Computed values

crystal  method  result
Ag(100)|ZnO|NiO|ZnO at +0.7% strain  VASP (PBE+U)  work function (WF) 3.77 eV; ordering energy ΔE 51.4 meV; interfacial separation energy 0.342 J m⁻²
Ru/Co2/Rh1 at +0.5% strain  spin-polarised PBEsol  work function (WF) 5.08 eV
Pd(100)|NiO|MgO at +2% strain  Ours   (r2SCAN)  work function (WF) 2.98 eV; ordering energy ΔE 49.0 meV; interfacial separation energy 1.33 J m⁻²
Pd(100)|NiO|NiO|NiO at −1.2% strain  Ours   (r2SCAN)  work function (WF) 3.95 eV; ordering energy ΔE 122 meV; stress in the film -23.6 N/m; interfacial separation energy 1.51 J m⁻²
Ag(100)|NiO|MnO|MnO  VASP (PBE+U)  work function (WF) 2.98 eV; ordering energy ΔE 64.5 meV; interfacial separation energy 0.495 J m⁻²